First-principles data

| compound | symmetry | system | theory | magnetic moment [μB per atom] |
|---|---|---|---|---|
| CaVAs₂O₈ | C2/m | - | HSE06 hybrid DFT | 0.08 |
| Fe₂CoB₂ | P4/mbm | (101) face, film 6.3 angstroms in thickness | BEEF-vdW | 0.91 |